Within r2SCAN+rVV10, NpNiRbS<sub>3</sub> in P2<sub>1</sub>/m, No. 11 is found to have a Rb 4p orbital occupancy per atom of 6.0, a rubidium 4p band centre (filled states only, Fermi level at zero) of -11.38 eV, a Ni 3d orbital occupancy per atom of 8.7, a nickel 3d band centre (filled states only, Fermi level at zero) of -2.19 eV, a Np 6d orbital occupancy per atom of 2.3 and a Np 5f orbital occupancy per atom of 4.0. PtMo<sub>3</sub>V<sub>4</sub> in P4/mmm, No. 123 was studied in r2SCAN, where its V 3d orbital occupancy per atom equals 3.8, its vanadium 3d band centre (filled states only, Fermi level at zero) equals -2.09 eV, its Mo 4d orbital occupancy per atom equals 5.4, its molybdenum 4d band centre (filled states only, Fermi level at zero) equals -2.44 eV, its Pt 5d orbital occupancy per atom equals 8.7 and its platinum 5d band centre (filled states only, Fermi level at zero) equals -4.79 eV. Within r2SCAN, Li4Pt2AlGe in P-4m2 is found to have a Ge 4p orbital occupancy per atom of 3.3 and a germanium 4p band centre (filled states only, Fermi level at zero) of -3.42 eV. Zn<sub>2</sub>IrSr<sub>2</sub> in C2/m, No. 12 was studied in r2SCAN, where its Ir 5d orbital occupancy per atom equals 8.8, its iridium 5d band centre (filled states only, Fermi level at zero) equals -2.03 eV, its Zn 3d orbital occupancy per atom equals 10 and its zinc 3d band centre (filled states only, Fermi level at zero) equals -7.27 eV. GaRh<sub>2</sub>SrGe in P4/nmm, No. 129 was studied in r2SCAN, where its Ge 4s orbital occupancy per atom equals 1.5, its germanium 4s band centre (filled states only, Fermi level at zero) equals -9.30 eV, its Ge 4p orbital occupancy per atom equals 2.9 and its germanium 4p band centre (filled states only, Fermi level at zero) equals -3.50 eV. Within r2SCAN+U, UCs<sub>2</sub>TeI<sub>5</sub> in I4mm, No. 107 is found to have a Cs 5p orbital occupancy per atom of 6.0, a centre of gravity of the occupied Cs 5p states with respect to the top of the valence band of -8.18 eV, a U 6d orbital occupancy per atom of 2.6, a U 5f orbital occupancy per atom of 2.8, a centre of gravity of the occupied U 5f states with respect to the top of the valence band of -1.19 eV and a Te 5s orbital occupancy per atom of 1.8. Ga<sub>3</sub>PtNi<sub>12</sub> in P4/mmm, No. 123 was studied in r2SCAN, where its Ni 3d orbital occupancy per atom equals 8.8, its nickel 3d band centre (filled states only, Fermi level at zero) equals -2.07 eV, its Pt 5d orbital occupancy per atom equals 9.0, its platinum 5d band centre (filled states only, Fermi level at zero) equals -4.19 eV, its Ga 4s orbital occupancy per atom equals 1.3 and its gallium 4s band centre (filled states only, Fermi level at zero) equals -7.60 eV. PdBi<sub>2</sub>AgO<sub>6</sub> in R3, No. 146 was studied in r2SCAN, where its Ag 4d orbital occupancy per atom equals 9.7, its silver 4d band centre (filled states only, Fermi level at zero) equals -2.65 eV, its Bi 6s orbital occupancy per atom equals 1.7, its bismuth 6s band centre (filled states only, Fermi level at zero) equals -9.11 eV, its Bi 6p orbital occupancy per atom equals 1.3 and its bismuth 6p band centre (filled states only, Fermi level at zero) equals -4.47 eV.